| formula | theory | remark | Cu-I bond length in the transition state (breaking bond) [angstrom] | forming Al-I bond distance at the TS [angstrom] | magnitude of the imaginary frequency at the transition state in the rigid-slab approximation [cm-1] | transition-state net Bader charge of the adsorbate [e] | zero-point energy correction to the forward activation energy [eV] |
|---|---|---|---|---|---|---|---|
| AlH(CH3)2* + CuI* → AlH(CH3)2I* + Cu* on θ-CuAl2(001) (Al termination) | rev-vdW-DF2 | the surface itself rearranges | 3.37 | 3.10 | 21 | -1.94 | 0.01 |